Simulation summary

With PBEsol on HSE06 geometries, we obtain for the calcium-zinc pair (Ca_Al–Zn_Al) in α-aluminum(III) oxide [R-3c] (charge -1, spin 1/2, about C1 symmetry, nucleus: Al with 6 O at 1.85 to 1.98 Å, 1.85 Å from the atom with the most spin) (remark: the isotropic part lacks core polarization) an isotropic hyperfine parameter a for ²⁷Al of -12.2 MHz and a ²⁷Al anisotropic hyperfine constant b (A∥ = a + 2b) of 0.68 MHz. With r2SCAN+rVV10, we obtain for Cs/1H-WS2 free-standing monolayer with two adjacent top-face S monovacancies (one Cs atom) (at the site where it settles coming from above) (remark: this method missed its lab check) a height relative to the layer mid-plane (negative below) of 3.72 angstrom. Calculations on SiMe3(OMe) adsorbed on bare monoclinic HfO2(-111) (coverage 0.76 per nm², intact) with r2SCAN+rVV10 yield a distortion energy of the surface on adsorption of 0.22 eV, an adsorbate contribution to the deformation energy of 0.13 eV, a ΔE_int of the deformed adsorbate and slab of -1.73 eV and an E_ads,nl (nonlocal dispersion part of the adsorption energy) of -0.50 eV. With LDA, we obtain for polar Pca2₁ ZrO2 with cation-site fractions of 3.12% Mg and 3.12% W (stress-free, single Zr30MgWO64 special quasirandom structure, collective polarization reversal through the nonpolar tetragonal intermediate) (remark: the same calculation in r2SCAN+rVV10 missed its lab check; real films switch at far lower fields) an Ec,int from the path's maximum slope, forward direction of 9.6 MV/cm and an intrinsic coercive field from the maximum slope of the switching path, backward of 9.7 MV/cm. Calculations on MoO2Br2* → MoOBr2* + O* on Mo(110) precovered with 10.7 CO/nm² (1.12 nm² of surface per periodic cell) with r2SCAN+rVV10//rev-vdW-DF2 (remark: the same calculation in rev-vdW-DF2 missed its lab check on clean surfaces' barriers; the saddle has no imaginary mode on a rigid slab; further bonds break past the saddle) yield a change in transition-state energy from the clean surface, with both energies relative to the gas of 4.15 eV. Calculations on the ligand redistribution CoCl2(g) + Si2H6(g) → CoHCl(g) + SiH3SiH2Cl(g) with transition-state theory with Eckart tunneling on PBE0-D3(BJ)//ωB97X-D3(BJ) (remark: not checked against measurements) yield a log₁₀ of the second-order rate constant (cm³ molecule⁻¹ s⁻¹) in the infinite-pressure limit at 100 °C of -19.4, a log₁₀ of the second-order rate constant (cm³ molecule⁻¹ s⁻¹) in the infinite-pressure limit at 200 °C of -18.2, a log₁₀ of the second-order rate constant (cm³ molecule⁻¹ s⁻¹) in the infinite-pressure limit at 300 °C of -17.3 and a log₁₀ of the second-order rate constant (cm³ molecule⁻¹ s⁻¹) in the infinite-pressure limit at 400 °C of -16.7. With HSE06 on r2SCAN geometries, we obtain for a metal with a share of the trapped electrons at an O vacancy holding one H (charge -1; with two electrons trapped on metals) in amorphous indium-zinc oxide (1:5 In:Zn) (remark: such values missed their lab check; a learned potential made the glass; most sites may ionize in a larger cell; some sites include a lasting rearrangement of the glass; most sites are probably less stable than at charge +1) an average of abs(C_Q) for zinc-67 over the 13 sites where it is bound to 3 O of 18.4 MHz. With CCSD(T)//ωB97X-D3(BJ), we obtain for gaseous TiCl4(CO) (name: carbonyltetrachlorotitanium) (remark: not checked against measurements; a large triples correction) an E(neutral) − E(anion) with both at the neutral equilibrium geometry of 2.28 eV, an adiabatic electron affinity (AEA) of 2.84 eV and an anion VDE of 3.26 eV.